Calculated properties

rev-vdW-DF2 gives the reaction Al(Cp)* → Al* + (Cp)* on Al-terminated Al3Ta(110) a breaking Al-C bond distance at the TS of 2.34 Å, a transition-state imaginary-mode wavenumber with immobile slab atoms, sign dropped of 40 1/cm, a Bader charge on the adsorbate in the transition state (net) of -0.54 e and a zero-point energy correction to the forward activation energy of -0.03 eV.
rev-vdW-DF2 gives the reaction Al(EtCp)* → Al* + (EtCp)* on Al/Ni-terminated NiAl(110) a breaking Al-C bond distance at the TS of 3.50 Å, a transition-state imaginary-mode wavenumber with immobile slab atoms, sign dropped of 36 1/cm, a Bader charge on the adsorbate in the transition state (net) of 0.02 e and a zero-point energy correction to the forward activation energy of -0.10 eV.
rev-vdW-DF2 gives the reaction Al(CH3CH(CH2)CH3)3F* + TiF3* → Al(CH3CH(CH2)CH3)2F* + Ti(CH3CH(CH2)CH3)F3* on Al-terminated γ-TiAl(110) a breaking Al-C bond distance at the TS of 2.29 Å, a C···Ti distance in the TS geometry (bond making) of 3.41 Å, a transition-state imaginary-mode wavenumber with immobile slab atoms, sign dropped of 311 1/cm, a Bader charge on the adsorbate in the transition state (net) of -2.36 e and a zero-point energy correction to the forward activation energy of 0.01 eV.